DFT results

Compound; Method; Remark; Result
film of MgAu (110) (Pm-3m) on YOF (0001) (R-3m); r²SCAN+rVV10; -; "minimum distance across the interface d_min 2.08 Å; interfacial dipole 1.31 eV"
V2O5 (001) (P2_1/m) on an As2Te3 (001) (C2/m) substrate; r²SCAN+rVV10 with HSE06 band edges; -; "VBM of V2O5 relative to As2Te3 -2.39 eV; CBM of V2O5 relative to As2Te3 -0.224 eV"
Hf3Mo/a-ZrO2 stack; r²SCAN with HSE06 band edges; "a learned potential made the glass; doubtful"; p-type Schottky barrier height 4.25 eV
Mn/a-SiO2 stack; r²SCAN with HSE06 band edges; "a learned potential made the glass; doubtful"; p-type Schottky barrier height 5.00 eV
Fm-3m CaSe(100) on Ibam SiSe2(010); r²SCAN+rVV10 with HSE06 band edges; -; "VBM of CaSe relative to SiSe2 1.50 eV; CBM of CaSe relative to SiSe2 1.69 eV"
Nb (110) (Im-3m)/Bi12GeO20 (110) (I23) interface; r²SCAN+rVV10 with HSE06 band edges; this method failed a lab check: a barrier's change between two metals on one substrate; "n-type Schottky barrier height 0.837 eV; p-type Schottky barrier height 2.53 eV"
R-3m NaInSe2(10-14) on F-43m GaAs(110); r²SCAN+rVV10; -; "work of separation 0.563 J/m2; minimum distance across the interface d_min 2.58 Å; interfacial dipole -1.13 eV"
WSi2 contact on AlP (110); r²SCAN; -; interfacial energy 1.96 J/m2